Calculated properties

- LiIn2PuBr6 (R-3): r²SCAN+rVV10 μ_0M_s 0.18 T
- ScMgGaSn (Pmmm): r2SCAN meta-GGA DOS at E_F 0.40 per eV per atom
- C20H24Cl4N2O4Pd (P-1): r²SCAN+rVV10 atomic volume 10.0 Å^3/atom
- Fe2Pd8Bi (C2/m): r2SCAN meta-GGA main component V_zz of the EFG tensor at Fe -1.58 ×10²¹ V/m², (V_xx − V_yy)/V_zz at the Fe site 0.16, main component V_zz of the EFG tensor at Bi -22.7 ×10²¹ V/m², (V_xx − V_yy)/V_zz at the Bi site 0.19, Bi quadrupolar coupling constant C_Q (absolute value) 232 MHz, highest zero-field quadrupole resonance frequency of the Bi nuclei 38.5 MHz
- Ag2HgSiTe2Se2 (C2): r²SCAN+rVV10 B_0 35 GPa
- K2Ag2PbF6 (C2/m): r²SCAN shifted to the HSE06 gap photon energy at which the direct absorption coefficient reaches 1 μm⁻¹ 4.42 eV, computed absorption onset relative to the band gap 0.21 eV, photon energy at which the direct absorption coefficient reaches 10 μm⁻¹ 4.63 eV, 589 nm absorption coefficient due to k-conserving transitions 0.00 per μm, ideal solar cell efficiency for a 0.5 μm thick absorber with direct absorption only 0.0 %
- Ti3VW (P-1): r2SCAN meta-GGA DOS at E_F 1.00 per eV per atom
- La2AgIn (P4/mmm): r2SCAN meta-GGA main component V_zz of the EFG tensor at La -3.29 ×10²¹ V/m², (V_xx − V_yy)/V_zz at the La site 0.00, La quadrupolar coupling constant C_Q (absolute value) 16.4 MHz, highest zero-field quadrupole resonance frequency of the La nuclei 3.51 MHz, main component V_zz of the EFG tensor at Ag 1.63 ×10²¹ V/m², (V_xx − V_yy)/V_zz at the Ag site 0.00
- LaNi5Zn7 (Imm2): r2SCAN meta-GGA 11 component of the elastic stiffness tensor in Voigt notation 215 GPa, 12 component of the elastic stiffness tensor in Voigt notation 83.0 GPa, 13 component of the elastic stiffness tensor in Voigt notation 76.1 GPa, 22 component of the elastic stiffness tensor in Voigt notation 239 GPa, 23 component of the elastic stiffness tensor in Voigt notation 56.8 GPa, 33 component of the elastic stiffness tensor in Voigt notation 229 GPa
- CuC10O2N2H8S2 (P-1): HSE06 hybrid DFT maximum absolute site-projected moment within Cu spheres 0.64 μ_B
- Pt3CuZn6 (P2_1/m): r2SCAN meta-GGA mean Pt Bader volume 19.1 Å³, mean Cu Bader volume 12.6 Å³, mean Zn Bader volume 11.4 Å³
- Cs2RbCd2Cl7 (I4/mmm): r²SCAN+rVV10 computed smallest direct gap 3.70 eV
- RbYTe2O8 (C2/c): r2SCAN meta-GGA main component V_zz of the EFG tensor at Rb 1.03 ×10²¹ V/m², (V_xx − V_yy)/V_zz at the Rb site 0.42, Rb quadrupolar coupling constant C_Q (absolute value) 3.31 MHz, highest zero-field quadrupole resonance frequency of the Rb nuclei 1.71 MHz, main component V_zz of the EFG tensor at Y 3.22 ×10²¹ V/m², (V_xx − V_yy)/V_zz at the Y site 0.64
- Mg4Ga15Al (P4/mmm): r2SCAN meta-GGA mean Bader charge on magnesium atoms 1.58 e, mean Bader charge on gallium atoms -0.47 e, mean Bader charge on aluminum atoms 0.70 e
- Y2Mn3Si5 (Cm): r2SCAN meta-GGA (ρλ)_max (worst transport axis) 76.2 ×10⁻¹⁶ Ω m², degree of transport spin polarisation -11 %
- Ba2GaAsTe5 (Pnma): r²SCAN+rVV10 closest Ga–Te contact distance 2.58 Å, closest As–Te contact distance 2.62 Å, closest Ba–Te contact distance 3.56 Å